At the SOGGA level, a neutral vacant N site (next to 2 Al and 2 Ga) in Ga4Al2N3P3 (P2) (24-atom cell) shows a calculated occupied-unoccupied gap of 0.000 eV.

According to HSE06, a neutral vacant Si site (next to 3 C and 1 Ge) in ordered Ge2.5Si2.5C (P3m1) (36-atom cell) has a calculated occupied-unoccupied gap of 0.000 eV.